Simulation summary

hexagonal TiB₂ in P6/mmm, #191, vacancy-mediated migration of Ta, substituting for Ti, as a complex with a vacant Ti site
functional: RPBE on r²SCAN geometries
remark: not checked against measurements; may not be converged with the cell's size
solute–vacancy binding energy (positive = attractive): 0.28 eV

tetragonal MoSi₂ in I4/mmm, #139, vacancy-mediated migration of Rh, starting from an Rh_Si–V_Si pair, whose minimum-energy arrangement puts Rh on the Mo sublattice
functional: RPBE on r²SCAN geometries
remark: not checked against measurements; may not be converged with the cell's size; the host rearranges differently round the pair and the lone vacancy
solute–vacancy binding energy (positive = attractive): 0.81 eV

MoC in P-6m2, Y migration by the vacancy mechanism, on Mo's site, paired with a vacancy of Mo
functional: PBEsol on r²SCAN geometries
remark: not checked against measurements
solute–vacancy binding energy (positive = attractive): 1.35 eV

cubic NiSi₂ in Fm3̄m, #225, vacancy-mediated migration of Ag, substituting for Si, as a complex with a vacant Si site
functional: DFT (r2SCAN)
remark: not checked against measurements
solute–vacancy binding energy (positive = attractive): -0.20 eV